amorphous In-Ga-Zn-O (In:Ga:Zn = 1:4:1), O atom (bonded to 1 In and 2 Ga; to 1 In and 3 Ga without the defect; 2.10 Å from the defect) at an O vacancy holding two H (charge 0; as two H on metals; the missing O was bonded to 1 In, 1 Ga and 2 Zn; nearest metals Zn at 1.9 Å, Zn at 2.0 Å, In at 2.2 Å, Ga at 2.3 Å and Ga at 3.6 Å) | HSE06 on r2SCAN geometries (remark: such values missed their lab check; a learned potential made the glass; includes a lasting rearrangement of the glass) | quadrupole coupling C_Q of ¹⁷O 5.83 MHz
cyclo[CCCH2CH2CCHCH2CH2](ads) + O(ads) → cyclo[CCCH2CH2CCCH2CH2](ads) + OH(ads) on Ir(100) | optB88-vdW//rev-vdW-DF2 (remark: the same calculation in rev-vdW-DF2 missed its lab check) | activation barrier from the separately adsorbed reactants 1.18 eV